Computed values

Q: What does DFT (r2SCAN) give for fluorite-type CoSi2 (space group Fm-3m) (-3% uniaxial strain along [111], other dimensions held)?
A: The mean nearest-neighbour (NN) spacing is 2.260 angstrom, the shortest Si–neighbor distance in the first coordination shell is 2.260 angstrom and the first-shell Si bond distance (max.) is 2.285 angstrom.

Task: estimate the DFT (r2SCAN) result for BaSrCuZn (space group R3m) (in the unit cell of BaSrPtZn).
Answer: mean nearest-neighbour (NN) spacing 2.945 angstrom and ⟨d⟩ from the Cu site to its 3 NNs 2.582 angstrom